DFT results

trigonal Ta3Nb3Ru2C4 (P-3m1) by PBE => average volume per atom 13.1 Å³ per atom